Calculations on lutetium orthoniobate (LuNbO$_{4}$) (space group P$\bar{4}$m2) (P = 8 GPa) with MACE-MPA-0 (machine-learned potential) yield a V/N of 10.8 Å^3/atom.
With PBE+U, we obtain for Mn4AuNi3O12 (space group Im-3) an enthalpy of formation of -1.31 eV/atom.
Calculations on ordered Rb₀.₅K₀.₅Ag (space group No. 225) (P = 2 GPa) with LDA (VWN) yield a density of states N(E) averaged over approximately E$_{F}$ ± 0.2 eV of 0.136 states/eV per atom.
With LDA, we obtain for a free-standing 2D crystal of copper diiodide (CuI$_{2}$) a work function of 5.69 eV.